gas-phase reaction Pb(NEtMe)2 → Pb(NHMe)(NEtMe) + C2H4 by transition-state theory on r2SCAN-D4//PBE0-D3(BJ) (remark: not checked against measurements) => log10 k_uni (s⁻¹) in the high-pressure limit at 200 °C -12.6, log10 k_uni (s⁻¹) in the high-pressure limit at 300 °C -8.1, log10 k_uni (s⁻¹) in the high-pressure limit at 400 °C -4.8
a-InGaZnO₄ (low density, 5.24 g/cc), O atom (bonded to 2 Ga and 1 Zn at 1.81 to 2.00 Å), quenched sample no. 8, free of defects by r²SCAN (remark: such values missed their lab check; a learned potential made the glass) => ¹⁷O quadrupolar coupling constant C_Q 5.33 MHz, quadrupole asymmetry parameter η 0.64
gas-phase dissociative ionization e⁻ + HNMe2 → NHMe + CH3⁺ + 2 e⁻, parent molecule: dimethylamine by PBE0-D3(BJ)//ωB97X-D3(BJ) => minimum energy thermochemically required for the reaction at 0 K 13.32 eV
4H-silicon carbide, interstitial boron atom (Bᵢ), net spin moment: 0 μB for charge +3, 1 μB for charge +2, metastable defect configuration for charge +2 by HISS + one-dimensional multiphonon theory with HSE06 coupling (remark: one vibration describes it poorly; the repulsion is overstated; such values missed their lab check badly, and real capture can be far faster) => hole capture cross section by direct multiphonon emission at 300 K for the defect in charge state +2 3.5e-22 cm²